{"formula": "NiAl", "sg": "Pm-3m", "case": "dissolved Ga, rich limits set by the pure elements or spontaneous vacancies, ignoring other compounds", "xc": "optB86b-vdW on r²SCAN geometries", "remark": "the same calculation in r2SCAN missed its lab check; this route is in doubt", "equilibrium activation energy Q for diffusion via Ni vacancies in the Ni-rich limit, measured from its lowest-energy site [eV]": 6.10, "equilibrium activation energy Q for diffusion via Al vacancies in the Ni-rich limit, measured from its lowest-energy site [eV]": 2.53, "equilibrium activation energy Q for diffusion via Ni vacancies in the Al-rich limit, measured from its lowest-energy site [eV]": 2.91, "equilibrium activation energy Q for diffusion via Al vacancies in the Al-rich limit, measured from its lowest-energy site [eV]": 3.59}